Computed values

Pt5Ni2RuTi2 [P4/mmm, no. 123]; PET-OMat-S (machine-learned potential); single-crystal elastic constant C44: 108.7 GPa; Poisson's ratio (Voigt–Reuss–Hill average): 0.315; polycrystalline longitudinal sound velocity: 4.686 km s⁻¹; transverse acoustic velocity vT in polycrystalline form: 2.437 km s⁻¹; Debye temperature from elastic constants: 333.6 K
B6PBi3Sb2 [P3m1, no. 156]; GAM; single-crystal elastic constant C44: 73.07 GPa; Poisson's ratio (Voigt–Reuss–Hill average): 0.153; polycrystalline longitudinal sound velocity: 5.171 km s⁻¹; transverse acoustic velocity vT in polycrystalline form: 3.309 km s⁻¹; Debye temperature from elastic constants: 410.1 K
Ru2NiAl2 [I4mm]; PET-OMat-S (machine-learned potential); single-crystal elastic constant C44: 122.0 GPa; Poisson's ratio (Voigt–Reuss–Hill average): 0.306; polycrystalline longitudinal sound velocity: 6.192 km s⁻¹; transverse acoustic velocity vT in polycrystalline form: 3.271 km s⁻¹; Debye temperature from elastic constants: 462.0 K
MoTa7 [P4/mmm, no. 123]; SevenNet-0 (machine-learned potential); single-crystal elastic constant C44: 12.61 GPa; Poisson's ratio (Voigt–Reuss–Hill average): 0.459; polycrystalline longitudinal sound velocity: 3.798 km s⁻¹; transverse acoustic velocity vT in polycrystalline form: 1.043 km s⁻¹; Debye temperature from elastic constants: 135.4 K
Cu; WC; single-crystal elastic constant C44: 97.55 GPa; Poisson's ratio (Voigt–Reuss–Hill average): 0.337; polycrystalline longitudinal sound velocity: 5.194 km s⁻¹; transverse acoustic velocity vT in polycrystalline form: 2.574 km s⁻¹; Debye temperature from elastic constants: 383.5 K; vs observed: C44 = 75.1 GPa (fcc, single crystal, 298 K), Poisson's ratio = 0.36 (>99.95% purity), longitudinal speed of sound = 5010 m/s (298 K, rolled), transverse speed of sound = 2300 m/s (fcc), Debye temperature = 315 K (fcc, mean value)
HgHfS2 [R-3m, no. 166]; PET-OMAD-S (machine-learned potential); single-crystal elastic constant C44: 4.63 GPa; Poisson's ratio (Voigt–Reuss–Hill average): 0.237
ZrBaAs2 [P63/mmc, no. 194]; SevenNet-l3i5 (machine-learned potential); single-crystal elastic constant C44: 37.64 GPa; Poisson's ratio (Voigt–Reuss–Hill average): 0.311; polycrystalline longitudinal sound velocity: 4.287 km s⁻¹; transverse acoustic velocity vT in polycrystalline form: 2.246 km s⁻¹; Debye temperature from elastic constants: 248.2 K
Y5Sc3Sb6As2 [R-3m]; PET-OMAD-S+D3(BJ) (machine-learned potential); single-crystal elastic constant C44: 66.53 GPa; Poisson's ratio (Voigt–Reuss–Hill average): 0.258; polycrystalline longitudinal sound velocity: 4.556 km s⁻¹; transverse acoustic velocity vT in polycrystalline form: 2.604 km s⁻¹; Debye temperature from elastic constants: 295.1 K
AgNi3Cu3Al [R3m]; EAM (force field); single-crystal elastic constant C44: 24.98 GPa; Poisson's ratio (Voigt–Reuss–Hill average): 0.408; polycrystalline longitudinal sound velocity: 4.524 km s⁻¹; transverse acoustic velocity vT in polycrystalline form: 1.780 km s⁻¹; Debye temperature from elastic constants: 254.5 K
Zn4Pt5Ni [P4/mmm, no. 123]; PBEsol; single-crystal elastic constant C44: 95.99 GPa; Poisson's ratio (Voigt–Reuss–Hill average): 0.343; polycrystalline longitudinal sound velocity: 4.449 km s⁻¹; transverse acoustic velocity vT in polycrystalline form: 2.173 km s⁻¹; Debye temperature from elastic constants: 303.4 K
Cd3HgS2Te2 [R3m]; PBEsol; single-crystal elastic constant C44: 12.12 GPa; Poisson's ratio (Voigt–Reuss–Hill average): 0.364; polycrystalline longitudinal sound velocity: 3.338 km s⁻¹; transverse acoustic velocity vT in polycrystalline form: 1.544 km s⁻¹; Debye temperature from elastic constants: 167.8 K
Ni4Sr2Si3 [I-4m2, no. 119]; PET-OMat-S (machine-learned potential); single-crystal elastic constant C44: 39.75 GPa; Poisson's ratio (Voigt–Reuss–Hill average): 0.316; polycrystalline longitudinal sound velocity: 5.111 km s⁻¹; transverse acoustic velocity vT in polycrystalline form: 2.649 km s⁻¹; Debye temperature from elastic constants: 338.5 K
Rh8HfCa3 [P3m1, no. 156]; MACE-MPA-0 (machine-learned potential); single-crystal elastic constant C44: 30.53 GPa; Poisson's ratio (Voigt–Reuss–Hill average): 0.348; polycrystalline longitudinal sound velocity: 4.548 km s⁻¹; transverse acoustic velocity vT in polycrystalline form: 2.198 km s⁻¹; Debye temperature from elastic constants: 282.9 K
Rh2Cu4Al9 [P-3m1]; SevenNet-0 (machine-learned potential); single-crystal elastic constant C44: 23.65 GPa; Poisson's ratio (Voigt–Reuss–Hill average): 0.400; polycrystalline longitudinal sound velocity: 5.390 km s⁻¹; transverse acoustic velocity vT in polycrystalline form: 2.197 km s⁻¹; Debye temperature from elastic constants: 299.2 K
InCr2C [R3m, no. 160]; MACE-MPA-0 (machine-learned potential); single-crystal elastic constant C44: 55.14 GPa; Poisson's ratio (Voigt–Reuss–Hill average): 0.287; polycrystalline longitudinal sound velocity: 5.458 km s⁻¹; transverse acoustic velocity vT in polycrystalline form: 2.983 km s⁻¹; Debye temperature from elastic constants: 423.9 K
In3Ni2Ti3 [P-62m, no. 189]; SevenNet-0 (machine-learned potential); single-crystal elastic constant C44: 27.65 GPa; Poisson's ratio (Voigt–Reuss–Hill average): 0.399; polycrystalline longitudinal sound velocity: 4.392 km s⁻¹; transverse acoustic velocity vT in polycrystalline form: 1.798 km s⁻¹; Debye temperature from elastic constants: 235.3 K